Compound; Symmetry; Case; Method; Result
Bi2STeCl2; P3m1; +1% uniaxial strain along [0001]; r2SCAN+D3(BJ); frequency of the lowest Γ-point optical mode (negative values denote imaginary frequencies) 19.06 cm-1
Ga3PAsSb; C222; -; GGA-PBEsol; "frequency of the lowest Γ-point optical mode (negative values denote imaginary frequencies) 59.29 cm-1; isotropic average of the lattice thermal conductivity tensor at 300 K 17.41 W/m·K; average κL at 300 K (isotopically pure) 17.68 W/m·K"